Calculated properties

* SrRe2P2 in I4/mmm, (001) surface: r²SCAN E_surf 0.78 J/m²